DFT results

r²SCAN on HSE06 geometries gives the Ca$_\text{Si}$ defect in 4H-carborundum (polytype 4H, defect charge 0, total spin 1, occupying the quasicubic silicon lattice site, point group close to Cs) a net spin on all the C atoms of 1.81 electrons, a net spin on all the Ca atoms of 0.14 electrons and a net spin on all the Si atoms of 0.04 electrons.